First-principles data

r2SCAN+rVV10 gives SrCaNiZn (space group R3m, rhombohedral) a Drude plasma frequency of 3.90 eV, a Fermi-surface rms average of vF of 5.41 ×10⁵ m/s, a product of electrical resistivity ρ and carrier mean free path λ of 18.7 ×10⁻¹⁶ Ω m², a plasma frequency along the direction where it is lowest of 3.85 eV, a largest principal value of ωp of 3.92 eV and a resistivity–mean free path product along the best axis of 18.4 ×10⁻¹⁶ Ω m².
r2SCAN meta-GGA predicts that YCo2GeSi (space group I4mm, tetragonal) has a stiffness coefficient c11 of 265 GPa, a stiffness coefficient c12 of 92.3 GPa, a stiffness coefficient c13 of 98.7 GPa, a stiffness coefficient c33 of 227 GPa, a stiffness coefficient c44 of 110 GPa and a stiffness coefficient c66 of 116 GPa.
r2SCAN+U predicts that Ba5Gd8Co4O21 (space group I4/m) has a Co 3d orbital occupancy per atom of 7.2, an occupied Co 3d band centre relative to the VBM of -2.89 eV, an O 2p orbital occupancy per atom of 5.1 and an occupied O 2p band centre relative to the VBM of -2.39 eV.
r2SCAN meta-GGA predicts that Cu2ZnHfS4 (space group I-42m) has a calculated min. direct gap (incl. SOC) of 1.42 eV.